Calculated properties

When melt-quenched amorphous Si0.93N0.07 (2.383 g/cm3) is calculated with r2SCAN+rVV10 (remark: a learned potential made the glass), the E is 122 GPa, the mean coordination number is 3.92, the mean bond length is 2.294 Å, the energy of formation is 0.135 eV per atom and the scalar pressure is 0.31 GPa.

We ran r2SCAN+rVV10 on amorphous Al57Zr22Hf21 oxynitride with 50% N (remark: a learned potential made the glass) and found that its density ρ is 5.548 g/cm3, its E is 177 GPa, its mean coordination of the cations is 5.01, its mean bond length is 2.008 Å and its energy of formation is -2.40 eV per atom.

We ran DFT (r2SCAN) on a-Fe0.76Zr0.08B0.16 (remark: a learned potential made the glass) and found that its density ρ is 7.294 g/cm3, its mean coordination number is 12.1, its mean bond length is 2.545 Å and its energy of formation is 0.0300 eV per atom.

We ran DFT (r2SCAN) on melt-quenched amorphous SiCaOxNy (Si:Ca = 87:13, O:N = 26:74) (remark: a learned potential made the glass) and found that its ε(0) is 8.45.

We ran DFT (r2SCAN) on amorphous Co70B20W10 (remark: a learned potential made the glass) and found that its density ρ is 10.03 g/cm3, its mean coordination number is 12.2, its mean bond length is 2.442 Å and its energy of formation is 0.0781 eV per atom.

When melt-quenched amorphous Si–C–H (7 at.% Si, 53 at.% C and 40 at.% H, 1.927 g/cm3) is calculated with r2SCAN+rVV10 (remark: a learned potential made the glass), the E is 112 GPa, the mean coordination number is 3.44, the mean bond length is 1.590 Å, the energy of formation is 0.168 eV per atom and the scalar pressure is 6.0 GPa.

When melt-quenched amorphous Ti0.53Si0.38Hf0.09O2 is calculated with r2SCAN+rVV10 (remark: a learned potential made the glass), the density ρ is 3.586 g/cm3, the E is 82.5 GPa, the mean coordination of the cations is 4.83, the mean bond length is 1.833 Å and the energy of formation is -3.17 eV per atom.

We ran r2SCAN with HSE06's shift on amorphous Si45Al32P23 oxide (remark: a learned potential made the glass) and found that its calculated band gap energy by the Tauc method is 7.03 eV and its refractive index at a wavelength of 633 nm is 1.505.